Within hybrid DFT (HSE06), Mn3TeO6 [R-3] is found to have a theoretical smallest direct gap of 2.69 eV, a crystallographic density D_x of 5.33 g cm⁻³ and an energy above the lowest-energy combination of other phases of 15 meV atom⁻¹. In experiments on it, the density is 5.19 g/cm³ (Mg3TeO6 type, pycnometry). Ba2ThZrO6 [C2/m] was studied in DFT (r2SCAN), where its average volume per atom equals 16.5 Å³/atom. The (11-21) surface of Ni2Si [P-62m] (no spin) was studied in DFT (r2SCAN), where its surface formation energy equals 1.93 J/m². Within the bands' velocities (r2SCAN, with PBEsol's spin-orbit correction), Th [Fm-3m] (spin-orbit: if heavy) is found to have an ω_p (r2SCAN + SOC correction, if any) of 6.26 eV. Within vdW-DF-cx, Ca3ZnAl [Cmcm] is found to have an average volume per atom of 27.7 Å³/atom. Within strained cells' levels (r2SCAN, without spin-orbit coupling), MgCd2Se3 [Imm2] is found to have a deformation potential constant for holes of 1.5 eV. Within HSE06, on the structure from r2SCAN+U, NaV2O4 [C2/c] is found to have a clamped-ion dielectric permittivity ε(∞) of 10.04. Within DFT (r2SCAN), In4GeS3 [I4/mmm] is found to have a crystallographic density D_x of 5.89 g cm⁻³, an energy above the lowest-energy combination of other phases of 102 meV atom⁻¹, a cohesive energy per atom of 3.22 eV atom⁻¹ and a total DOS at the Fermi energy of 0.24 per eV per atom. Zr5CSb3 [P6_3/mcm] was studied in DFT (r2SCAN), where its modulus of rigidity (G) equals 67 GPa and its Young's modulus E equals 171 GPa. CsHg2Br4 [P1] was studied in hybrid DFT (HSE06), where its theoretical bandgap energy equals 2.93 eV. Within DFT-PBEsol, Hf6C [R-3] is found to have a bulk resistivity at room temperature of 81.5 μΩ·cm. Pr3O4I [Cmcm] was studied in DFT (r2SCAN), where its clamped-ion dielectric permittivity ε(∞) equals 4.22, its min ω_opt(Γ) equals 40 cm^-1 and its ω_max(Γ) with LO–TO splitting equals 563 cm^-1. Within Boltzmann equation in r2SCAN, LaBiSe [P4/nmm] (temperature: 300, grain: 20) is found to have a r2SCAN Boltzmann-equation mean phonon linewidth relative to frequency at 300 K of 1.41 % and a ratio of coherence conductivity κ_c to total lattice thermal conductivity κ_L at 300 K (BTE with the r2SCAN functional) of 2.93 %. Within r2SCAN+U, magnesioferrite (MgFe2O4) is found to have a crystallographic density D_x of 4.38 g cm⁻³ and an energy above the lowest-energy combination of other phases of 44 meV atom⁻¹. In the lab, it shows a density of 4.52 g/cm³ (spinel, given as specific gravity). Fe4Al3Si [I4/mmm] was studied in DFT (r2SCAN), where its theoretical bandgap energy equals 0.00 eV. HfGeS3 [Pnma] was studied in DFT (r2SCAN), where its clamped-ion dielectric permittivity ε(∞) equals 7.20. Within DFT (r2SCAN), TiMnAs2 [P-3m1] is found to have a modulus of rigidity (G) of 63 GPa and a Young's modulus E of 152 GPa. In2Te2S [R3m] was studied in r2SCAN+rVV10, where its formation enthalpy equals -0.49 eV atom⁻¹. stannite Ag2ZnSiS4 was studied in DFT (r2SCAN), where its modulus of rigidity (G) equals 22 GPa and its Young's modulus E equals 59 GPa. Na2NpSe3 [C2/m] was studied in r2SCAN+rVV10, where its bulk modulus B_0 equals 37 GPa. the Ti5Sn2(112) surface [C2/m] was studied in DFT (r2SCAN), where its electron work function equals 4.20 eV. Within HISS, MgZn2Se3 [Imm2] is found to have a theoretical HISS band gap of 3.27 eV and a theoretical E_g^dir − E_g (HISS) of 0.00 eV. PbTi3O7 [P2_1/m] was studied in r2SCANh, where its theoretical smallest direct gap equals 3.53 eV, its theoretical band gap with SOC equals 3.18 eV, its crystallographic density D_x equals 5.79 g cm⁻³ and its energy above the lowest-energy combination of other phases equals -8 meV atom⁻¹. When it is measured, the density is 5790 kg/m³ (monoclinic). ScCrTeO6 [P-31c] was studied in DFT (r2SCAN), where its modulus of rigidity (G) equals 96 GPa and its Young's modulus E equals 245 GPa.